Simulation summary

HfF4(100) with one added HfF4 unit, ligand transfer F* + TiCl4 → Cl* + TiFCl3, which hands Cl to the added Hf atom (originally bonded to 6 F), 1.52 nm² cell by r2SCAN+rVV10 (remark: not checked against measurements) → E_ads before reaction (negative = bound) -1.15 eV, ΔE_r from isolated reactants to desorbed products 0.05 eV, ΔE from separated reactants to adsorbed products, prior to desorption -1.04 eV, desorption energy of the volatile product 1.09 eV
β-Si3N4(0001) with 6.0 NH2 and 6.0 NH per nm², etch step (*N)2(*NH)SiF + HF(g) → (*N)(*NH)SiF2 + *NH (HF breaking the Si-N back bond (to *N), with a neighbouring group of the surface as the proton's relay), 1.50 nm² cell by RPBE//r2SCAN+rVV10 (remark: not checked against measurements) → E_ads before reaction (negative = bound) -0.40 eV, reaction energy from the separated reactants to the product 0.89 eV, lowest reaction energy found among the sites, separated reactants to product 0.13 eV
Si0.5Ge0.5(100)-(2×1), with one Cl on each dimer atom, etch step (*Ge)(*GeCl)(*Si)SiCl + Cl(g) → (*Ge)(*Si)SiCl2 + *GeCl• (Cl• breaking the Si-Ge dimer bond, from the Si side), 1.22 nm² cell by HSE06-D3(BJ)//r2SCAN+rVV10 with a ωB97M-V cluster correction (remark: not checked against measurements; one random arrangement of the alloy; without the halogen atom's spin-orbit coupling) → E_ads before reaction (negative = bound) -0.11 eV, reaction energy from the separated reactants to the product -1.92 eV
Si(100)-(2×1), with one Cl on each dimer atom, etch step (*Si)2SiCl2 + HF(g) → (*Si)SiCl2F + *SiH (HF breaking the Si-Si back bond; once the site has reacted with 1 Cl2), 1.18 nm² cell by HSE06-D3(BJ)//r2SCAN+rVV10 (remark: not checked against measurements; includes the strain of a crowded layer) → adsorption energy E_ads before reaction (negative = exothermic) -0.14 eV, reaction energy from separated reactants to product -1.60 eV, product energy relative to the separated reactants at the best site found -1.77 eV
bare GaAs(110), reaction SiMe3(NMe2) → SiMe3* + NMe2* (dissociative adsorption), 1.35 nm² cell by HSE06-D3(BJ)//r2SCAN+rVV10 (remark: not checked against measurements) → E_ads before reaction (negative = bound) -1.19 eV, reaction energy relative to the separated reactants -0.89 eV
Ge(100)-(2×1), with one OH and one H on each dimer, and every OH on the same side of the row, reaction O-H* + ZrCl4 → O-ZrCl3* + HCl (first ligand exchange), 1.28 nm² cell by rev-vdW-DF2//r2SCAN+rVV10 (remark: not checked against measurements) → E_ads before reaction (negative = bound) -1.40 eV, reaction energy after desorption of the gaseous product, relative to the separated reactants -0.59 eV, energy of the adsorbed products relative to the separated reactants, before desorption -0.70 eV, desorption energy of the gas-phase product 0.12 eV
OH-terminated α-cristobalite SiO₂(101), 4.9 single SiOH/nm², reaction O-Hf(MeCp)2(OMe)* + H2O → O-Hf(MeCp)(OH)(OMe)* + MeCpH (co-reactant's ligand exchange; following O-H* + Hf(MeCp)2Me(OMe) → O-Hf(MeCp)2(OMe)* + CH4; the grafted Hf is bonded to one O of the surface), slab model with a 1.63 nm² lateral cell by r2SCAN+rVV10 (remark: not checked against measurements) → E_ads before reaction (negative = bound) -0.76 eV, reaction energy after desorption of the gaseous product, relative to the separated reactants 0.35 eV, ΔE_rxn from the separated reactants to the separated products, at the most favourable site found -0.07 eV, energy of the adsorbed products relative to the separated reactants, before desorption -0.34 eV, desorption energy of the gas-phase product 0.68 eV
clean silicon (001) 2×1 surface with one carbon atom just beneath the site, reaction Si2H6(g) → Si2H5* + H* (dissociative adsorption) at the two atoms of one dimer (bare Si and bare Si), slab model with a 2.36 nm² lateral cell by RPBE//r2SCAN+rVV10 (remark: not checked against measurements) → E_ads before reaction (negative = bound) 0.17 eV, reaction energy relative to the separated reactants -1.72 eV
clean InP(001)-(2×4) with surface heterodimers, reaction GaCl3(g) → GaCl2* + Cl* (dissociative adsorption; GaCl2 goes to the P atom and Cl to the In atom) at the two atoms of one dimer (bare In and bare P), slab model with a 2.77 nm² lateral cell by RPBE//r2SCAN+rVV10 (remark: not checked against measurements) → E_ads before reaction (negative = bound) -1.31 eV, reaction energy relative to the separated reactants -0.96 eV
clean Cu(111), etch step CF4(g) → CF3 (on 1 Cu) + F (on 3 Cu) (CF4 breaking its C-F bond), periodic surface cell, 0.88 nm² in area by r2SCAN+rVV10 (remark: not checked against measurements) → E_ads before reaction (negative = bound) -0.20 eV, reaction energy from the separated reactants to the product -0.16 eV
amorphous Al2O3 with 7.2 F per nm², ligand transfer F* + AlH(CH3)2 → H* + AlF(CH3)2, which hands H to a top Al atom (originally bonded to 2 O and 2 F), 1.11 nm² cell by ωB97M-V//r2SCAN+rVV10 (remark: not checked against measurements; one patch of a glass that a learned potential made; the surface is metastable, as it has a lower form) → E_ads before reaction (negative = bound) -1.79 eV, ΔE_r from isolated reactants to desorbed products -0.17 eV
OH-terminated anatase TiO₂(001) with 4.7 terminal OH groups per nm², reaction O-H* + SiCl4 → O-SiCl3* + HCl (first ligand exchange), slab model with a 1.28 nm² lateral cell by r2SCAN+rVV10 (remark: not checked against measurements; a more strongly bound state lies off this path) → E_ads before reaction (negative = bound) -0.48 eV
hydroxylated monoclinic HfO2(-111), with 2.3 terminal OH and 2.3 bridging OH per nm², reaction O-H* + HfBr4 → O-HfBr3* + HBr (first ligand exchange), 1.31 nm² cell by RPBE//r2SCAN+rVV10 (remark: not checked against measurements) → E_ads before reaction (negative = bound) -0.17 eV